orthorhombic V2GeO4F2 [Pnma] (-2% (100) biaxial strain) was studied in DFT-r2SCAN, where its longest distance from V to its first shell of neighbours equals 2.008 Å and its strain normal to the (100) plane equals 1.326 %.